DFT results

crystal & symmetry & case & theory & result \\
\hline
C8 Mo1 Nb1 Zr6 & C2/m & V_Zr[0] defect (site 2 of 3), 48-atom supercell, referenced to the pure elements & DFT-PBEsol & formation energy 9.3 eV \\
CaNiPN & P4/nmm & (100) surface, 7.2 Å film & HSEsol & density of states within about 0.2 eV of the Fermi level 0.307 states/eV per atom \\
ordered Hf0.6Ti0.4C (010) surface & Immm & 4.5 Å thick layer & DFT-PBEsol & density of states within about 0.2 eV of the Fermi level 0.196 states/eV per atom \\
Cs1 Rb1 Se1 Te1 & P3m1 & Se_Te[0] defect, 36-atom supercell, referenced to the pure elements & DFT-PBEsol & formation energy -0.2 eV \\
CoSeBr & C2/m & sheet, 4 layers & DFT (LDA) & ionization energy 5.1 eV \\
Mo6 Nb3 Si4 V3 & P1 & - & DFT-PBEsol & density of states within about 0.4 eV of the Fermi level 0.491 states/eV per atom; energy of mixing from V3Mo3Si2 and Nb3Mo3Si2 in the R32 structure 23.38 meV/atom \\
Cu3Au-type Pt3In (111) surface & - & 4.6 Å thick layer & PBEsol+SOC & work function 5.0 eV \\
Pd3Ge4 & R-3m & Zn substituting for Pd (next to 7 Ge and 1 Pd), 1 in 12 & DFT-r2SCAN & lattice constant a 3.959 Å; lattice constant c 27.04 Å; mean distance from the doped site to its 8 nearest neighbours 2.643 Å; change in volume per atom 0.454 % \\